Calculated properties

Calculations on a vacuum-separated HfO<sub>2</sub> (101) slab containing 5 cation planes and constructed from the tetragonal structure (space group P42/nmc) (reference cell for hkl: 3.6 × 3.6 × 5.2 Å, adsorbate loading per face: 4 H<sub>2</sub>O per 45 Å²) with r2SCAN+rVV10 (remark: not checked against measurements; it may have no barrier to the lower form; some molecules are loosely bound and turn easily; sensitive to the arrangement of H; only metastable; the k-mesh can miss a band edge) yield an electron affinity E<sub>ea</sub> of the termination with the higher vacuum energy, using the bulk conduction band edge of 1.31 eV and an EA (bulk band edge, lower-vacuum-level surface) of 1.07 eV.
With one-shot HSE06 on r2SCAN+rVV10 orbitals and geometries, we obtain for a vacuum-separated ZrO<sub>2</sub> (101) slab containing 5 cation planes and constructed from the tetragonal structure (space group P42/nmc) (indexed with a = 3.6 Å, b = 3.6 Å, c = 5.2 Å, 2 × (O → 2 F) per 45 Å² surface cell on each side) (remark: not checked against measurements; the k-mesh can miss a band edge) an electron affinity (EA) based on the bulk conduction band edge, averaged over the top and bottom surfaces of 4.03 eV.
With HSE06 on r2SCAN+rVV10 geometries, we obtain for a freestanding anatase (I41/amd) TiO<sub>2</sub> (112) slab with 6 cation layers (under -2% biaxial strain, clean surfaces) (remark: not checked against measurements; the k-mesh can miss a band edge) an electron affinity (EA) based on the bulk conduction band edge, averaged over the top and bottom surfaces of 5.26 eV.
With one-shot HSE06 on r2SCAN+rVV10 orbitals and geometries, we obtain for a freestanding corundum-type Al<sub>2</sub>O<sub>3</sub> (α phase, R-3c) nanosheet with (0001) faces and a thickness of 8 cation layers (reference cell for hkl: 4.8 × 4.8 × 13.0 Å, adsorbate loading per face: 1 HCl per 20 Å²) (remark: not checked against measurements; sensitive to the arrangement of H; the k-mesh can miss a band edge) an electron affinity (EA) based on the bulk conduction band edge, averaged over the top and bottom surfaces of 2.01 eV.
Calculations on a freestanding corundum-type Ga<sub>2</sub>O<sub>3</sub> (α phase, R-3c) nanosheet with (01-12) faces and a thickness of 3 cation layers (indexing cell: 5.0 × 5.0 × 13.4 Å, adsorbates: none) with one-shot HSE06 on r2SCAN+rVV10 orbitals and geometries (remark: not checked against measurements; the k-mesh can miss a band edge) yield an electron affinity E<sub>ea</sub> of the termination with the higher vacuum energy, using the bulk conduction band edge of 4.76 eV and an EA (bulk band edge, lower-vacuum-level surface) of 3.37 eV.
Calculations on a freestanding (100)-oriented Hf<sub>0.5</sub>Zr<sub>0.5</sub>O<sub>2</sub> thin film 6 cation layers thick, cut from the ferroelectric orthorhombic Pca2_1 phase (polar axis along c, alternating Hf and Zr planes, 1 NH<sub>3</sub> adsorbed per 26 Å² surface cell on each side) with r2SCAN+rVV10 (remark: not checked against measurements; sensitive to the arrangement of H; the k-mesh can miss a band edge) yield a χ (bulk CBM, P⁺ surface) of 2.10 eV and an electron affinity χ of the negatively poled surface, referenced to the bulk conduction band minimum of 2.33 eV.
With one-shot HSE06 on r2SCAN+rVV10 orbitals and geometries, we obtain for a free-standing (100) film of 2 cation layers cut from body-centred tetragonal (P42/mnm) GaN (indexed on a 5.5 × 5.5 × 3.2 Å cell, bare) (remark: not checked against measurements; the k-mesh can miss a band edge) an electron affinity (EA) based on the bulk conduction band edge, averaged over the top and bottom surfaces of 3.08 eV.